| Crystal | Space group | Case | Method | Remark | Surface energy σ [J/m2] |
|---|---|---|---|---|---|
| In4GaPSb4 | Cm | (010) surface, 8.9 Å film | HISS | doubtful: it includes the strain energy of another functional's geometry | 0.51 |
| MgCu5 | R32, rhombohedral | (10-10) slab, 6.5 Å thick film | GGA-PBEsol | - | 1.62 |
| Au7Ag5 | C2/m | (010) surface, 13.0 Å film | LDA | doubtful: it includes the strain energy of another functional's geometry | 1.71 |
| FeAuSb4 | P2_1/c, monoclinic | (010) slab, 9.6 Å thick film | MACE-MPA-0 (machine-learned potential) | - | 0.51 |
| NiTi | P21/m | (001) surface, 9.3 Å film | r²SCAN | - | 1.86 |
| HfPd4Zn5 | P4/mmm, tetragonal | (101) slab, 12.1 Å thick film | LDA | doubtful: it includes the strain energy of another functional's geometry | 2.19 |
| Ca3IrAl3Si2 | P-62m, hexagonal | (10-10) slab, 5.9 Å thick film | HISS+SOC | doubtful: it includes the strain energy of another functional's geometry | 1.26 |
| PaCl4 | I41/amd | (001) surface, 5.6 Å film | PBEsol+SOC | doubtful | 0.12 |